DFT results

We ran HISS on an O vacancy near the interface of amorphous Al2O3 on amorphous InGaZn4O7 (6.4 Å into the amorphous InGaZn4O7 from interface 1) (remark: one site in one model; a metastable level in HSE06; the glass itself may hold the carrier; a lower structure may be missing; the same calculation in HSE06 missed its lab check) and found that its ε(+2/+1) − E_VBM, a-InGaZn4O7 is 2.94 eV.
We ran TASK on oxygen vacancy with incorporated hydrogen near the interface between amorphous HfO2 and the amorphous InGaZn4O7 beneath it (at a depth of 6.7 Å in amorphous InGaZn4O7 from interface 1) (remark: one site in one model; the glass itself may hold the carrier; the passivant doesn't stay bonded at the defect; includes a wider rearrangement of the stack; its depth differs with its charge; the same calculation in HSE06 missed its lab check) and found that its ε(+3/+1) − E_VBM, a-InGaZn4O7 is 1.95 eV.